First-principles data

Task: estimate the r2SCAN result for SmMgPd in P-62m.
Answer: abs. cross section per particle volume (small sphere in water, 400–700 nm) 24 μm²/μm³ and abs. cross section per particle volume (small sphere in water, 700–1350 nm) 5.8 μm²/μm³

Task: estimate the r2SCAN result for WRh2Pt in I4/mmm.
Answer: abs. cross section per particle volume (small sphere in water, 400–700 nm) 6.5 μm²/μm³ and abs. cross section per particle volume (small sphere in water, 700–1350 nm) 3.6 μm²/μm³

Task: estimate the r2SCAN result for ScPd3Al2 in P4/mmm.
Answer: abs. cross section per particle volume (small sphere in water, 400–700 nm) 28 μm²/μm³ and abs. cross section per particle volume (small sphere in water, 700–1350 nm) 4.8 μm²/μm³

Q: What does r²SCAN+rVV10 give for Rb2Sc2Sb2S in I4/mmm?
A: The abs. cross section per particle volume (small sphere in water, 400–700 nm) is 14 μm²/μm³ and the abs. cross section per particle volume (small sphere in water, 700–1350 nm) is 4.0 μm²/μm³.

Q: What does r2SCAN give for Rh3PdGa2 in Pmc21?
A: The abs. cross section per particle volume (small sphere in water, 400–700 nm) is 15 μm²/μm³ and the abs. cross section per particle volume (small sphere in water, 700–1350 nm) is 3.4 μm²/μm³.

Q: What does r²SCAN+rVV10 give for PtTeCl in P42/mmc?
A: The abs. cross section per particle volume (small sphere in water, 400–700 nm) is 24 μm²/μm³ and the abs. cross section per particle volume (small sphere in water, 700–1350 nm) is 1.0 μm²/μm³.

Task: estimate the r2SCAN result for Pt5CuZn6 in Cmmm.
Answer: abs. cross section per particle volume (small sphere in water, 400–700 nm) 22 μm²/μm³ and abs. cross section per particle volume (small sphere in water, 700–1350 nm) 4.8 μm²/μm³

Q: What does r2SCAN give for VGaAl2 in I4/mmm?
A: The abs. cross section per particle volume (small sphere in water, 400–700 nm) is 7.5 μm²/μm³ and the abs. cross section per particle volume (small sphere in water, 700–1350 nm) is 2.0 μm²/μm³.

Q: What does r²SCAN+rVV10 give for AgPu2S4 in Fd-3m?
A: The abs. cross section per particle volume (small sphere in water, 400–700 nm) is 7.4 μm²/μm³ and the abs. cross section per particle volume (small sphere in water, 700–1350 nm) is 3.6 μm²/μm³.

Task: estimate the r2SCAN result for La2Cu5Zn in Cmcm.
Answer: abs. cross section per particle volume (small sphere in water, 400–700 nm) 22 μm²/μm³ and abs. cross section per particle volume (small sphere in water, 700–1350 nm) 4.1 μm²/μm³

Task: estimate the r2SCAN result for Sc2NiPdGa4 in Amm2.
Answer: abs. cross section per particle volume (small sphere in water, 400–700 nm) 15 μm²/μm³ and abs. cross section per particle volume (small sphere in water, 700–1350 nm) 5.4 μm²/μm³

Q: What does r2SCAN give for MgZr2Ru5B2 in P4/mbm?
A: The abs. cross section per particle volume (small sphere in water, 400–700 nm) is 11 μm²/μm³ and the abs. cross section per particle volume (small sphere in water, 700–1350 nm) is 5.9 μm²/μm³.